Calculated properties

Al2 Ga2 Yb1 in I4/mmm, #139, neutral Al on the Yb site (Al(Yb)), 25-atom cell, from the pure elements | SOGGA (remark: doubtful: it includes the strain energy of another functional's geometry) | formation energy: 3.02 eV
bismuth oxysulphide (Bi2O2S) in Pnnm, #58, (001)-oriented surface, 9.5 Å film | DFT (LDA) | theoretical electronic band gap: 0.44 eV
L10 NiFe in P4/mmm, (110) surface, 7.0 Å film | DFT-PBEsol | E_surf: 2.79 J m⁻²
Y3Ru3Zn8 in C2/m, neutral Ru interstitial, 28-atom cell, from the pure elements | DFT-r2SCAN | formation energy: 1.11 eV
L21 MnFe2Ge | SevenNet-l3i5 (machine-learned potential) | E_f: -0.17 eV atom⁻¹
As1 Cs4 Mg1 P1 in R3m, #160 | r²SCAN+D3(BJ) | theoretical electronic band gap: 0.76 eV
Ir1 O4 Rb4 in I4/m, #87, (100)-oriented surface, 4.1 Å film | DFT-r2SCAN (remark: not the ground state) | electron affinity: 1.13 eV
Zr5NbC6 in C2/m, (010) surface, 9.8 Å film | PET-OMat-S (machine-learned potential) | E_surf: 2.85 J m⁻²
silicon monophosphide (SiP) in R3m, #160, 2D slab, 2 layers | HSE12 | electron effective mass: 0.25 m_e
ordered CoSi0.5Ge1.5 in Pn-3m, #224 | DFT-PBEsol | V/N: 14.0 Å³/atom
Cl2 Cr1 O2 Tl1 in Pmm2, #25, 2D slab, 2 layers | r²SCAN+rVV10 | maximum atom-resolved spin moment: 2.627 Bohr magnetons
diiridium trisulfide (Ir2S3) in Pbcn, #60 | DFT-PBEsol | reciprocal of the direction-averaged inverse hole effective mass: 0.801 m_e